Simulation summary

hydroxylated α-Al2O3(0001), with 15.3 bridging OH per nm², reaction O-H* + Al2Cl6 → O-Al2Cl5* + HCl (first ligand exchange), 1.37 nm² supercell / rev-vdW-DF2//r2SCAN+rVV10 (remark: not checked against measurements; a bond of the adsorbed molecule has already changed) / reactant adsorption energy (negative if bound) -3.12 eV
c-elemental silicon, pair made of gallium at a substitutional site and a chromium interstitial, charge 0, spin 5/2, about C3v symmetry, nucleus: Si with 4 Si at 2.36 Å, 4.53 Å from the atom with the most spin, mean of 3 alike / PBEsol on HSE06 geometries / net spin within the atom's Voronoi cell 0.011 electrons
amorphous In-Ga-Zn oxide (In:Ga:Zn = 3:2:1), O atom (bonded to 2 In and 1 Ga at 1.82 to 2.19 Å), defect-free, quenched sample 8 / r2SCAN with semicore states (remark: such values missed their lab check; a learned potential made the glass) / C_Q (e²qQ/h) of ¹⁷O 5.75 MHz
Co-decorated Σ7(321)/[-111] STGB in fcc-Cu, 1.05 solutes per nm² of boundary / RPBE (remark: the same calculation in r2SCAN missed its lab check; the solute's site lies off the boundary plane) / solute segregation energy from its most stable site in bulk Cu to the most favourable segregation site (negative for exothermic segregation) -0.01 eV
gaseous Se(CF3), name: (trifluoromethyl)selenium / binary-encounter-Bethe (BEB) theory on Hartree-Fock orbitals with an ωB97M-V threshold (remark: this method missed its lab check) / total electron-impact ionization cross section at the peak 7.49 Å²
amorphous In-Ga oxide (In:Ga = 1:1), O atom (bonded to 2 In and 1 Ga; to 2 In and 2 Ga without the defect; 2.76 Å from the defect) at an O vacancy (charge 0; the missing O was bonded to 3 In and 1 Ga; nearest metals In at 1.6 Å, In at 2.0 Å, Ga at 2.4 Å, In at 2.4 Å and In at 3.7 Å) / r2SCAN (remark: such values missed their lab check; a learned potential made the glass) / C_Q (e²qQ/h) of ¹⁷O 5.44 MHz / asymmetry parameter η of the electric field gradient tensor 0.61
second reaction intermediate for Si–N bond cleavage by HF in the silicon nitride cluster model Si(NH2)3-NH2 in aqueous solution, 2 further explicit waters, etchant at 1 mol/L, associative path; at this point: adduct / B3LYP-D4/C-PCM / Si-N bond distance (bond to the leaving group) 2.037 angstrom / interatomic distance between Si and F in the new bond 1.714 angstrom / angle θ between the newly formed bond and the bond to the leaving group (LG) 178 °
amorphous Si3N4 functionalized with NH2 (4.3/nm²) and NH (4.3/nm²), etch step (*N)3SiF + HCl(g) → (*N)2SiClF + *NH (HCl breaking the Si-N back bond), reacting Si: initial d(Si-F) = 1.61 Å, d(Si-N) = 1.74, 1.74, 1.75 Å, 1.74 Å bond broken, 1.16 nm² supercell / rev-vdW-DF2//r2SCAN+rVV10 (remark: r2SCAN+rVV10 missed its lab check on barriers; a higher saddle may lie on the way; its edge-sharing tetrahedra may be unusually reactive; one patch of a glass that a learned potential made; one site of one small amorphous model; the saddle covers only a later part of the step; the saddle covers only part of the step; the surface is metastable, as it has a lower form) / reverse activation barrier 1.60 eV